Computed values

4H-SiC, P-on-C substitution (PC), 4H structure, k site of the C sublattice, defect charge +1, 1e20 defects per cm³, phonon-carrier scattering excluded by HSE06 (partly with r²SCAN force constants) + T-matrix and Boltzmann transport (remark: the same calculation in r2SCAN missed its lab check on dopants that give free carriers; the defect's scattering is probably a little low) → lattice thermal conductivity at 300 K (perpendicular to c) 323 W/(m K), lattice thermal conductivity at 300 K (along c) 282 W/(m K)